First-principles data

Formula & Case & Theory & Remark & Initial-state O 1s core-level binding energy shift relative to the O average in the defect-free film [eV] & Initial-state O 1s core-level shift (CLS) from the same atom's binding energy in the pristine structure [eV] \\
\hline
a-InGaZnO$_4$ obtained at a quenching rate of 270 K ps⁻¹ & O atom (bonded to 2 Ga and 1 Zn; 2.85 Å from the defect) at an O vacancy (charge +2; the missing O was bonded to 1 Ga and 2 Zn; nearest metals Ga at 2.0 Å, Ga at 3.0 Å, Zn at 3.0 Å, Zn at 3.0 Å and Ga at 3.1 Å) & DFT-r2SCAN & not checked against measurements; a learned potential made the glass; includes a lasting rearrangement of the glass; without the cell's charged background, about 0.2 eV higher per unit of positive charge; with the core hole its sign may differ & 0.45 & 0.19 \\